First-principles data

Crystal	Case	Theory	Remark	Result
Zr at the coincidence-lattice interface between Cu(111) and Si-terminated 3C-SiC(111)	Γ = 1/0.72 atoms/nm², 13:9 interface supercell, twisted by 13.9°, SiC lattice strained -1.4% and -1.4%	RPBE	the same calculation in r2SCAN missed its lab check; an idealized interface, with no sites tried inside the SiC; the conductor would break within itself first	change in ideal work of separation per segregant atom, Rice-Wang thermodynamic model, segregant on the Cu fracture surface (negative if embrittling) 1.04 eV
In-doped ZnO (P63mc, 6.25% of Zn sites substituted, 2.6×10²¹ cm⁻³)	periodically repeated neutral dopants, lattice constants fixed at the undoped r2SCAN values, no SOC	r²SCAN	the same calculation in HSE06 missed its lab check	computed energy gap change of the dopant-free host with an equal number of excess electrons in a homogeneous neutralizing background -0.057 eV; absorption-edge blueshift for the pristine host with as many added electrons and a uniform compensating background 1.958 eV; electron optical effective mass (undoped host, same electron concentration, jellium background) 0.583 m_0; bare free-carrier plasmon energy of the impurity-free host with the same number of added electrons in jellium 2.50 eV